Calculated properties

## HgC4N2H4Br2 (space group C2/m, no. 12), neutral N vacancy defect, 26-atom cell, from the pure elements
HSE06+D3(BJ) results
remark: doubtful: it includes the strain energy of another functional's geometry
formation energy: 1.5 eV

## Pb2TiSnO6 (space group R3, no. 146), Bi incorporated on the Pb sublattice (site 2 of 2), 1 in 8
r²SCAN+rVV10 results
net spin moment of the cell: 1 μB
largest spin moment on one atom: 0.199 μB

## MnAsSe4 (space group P-1, no. 2)
HSE12s results
largest spin moment on one atom: 3.914 μB

## MgAl2O4 spinel (space group Fd-3m, no. 227)
r²SCAN results
bulk modulus: 204 GPa
experiment: bulk modulus = 197.9 GPa (spinel, 298 K, adiabatic)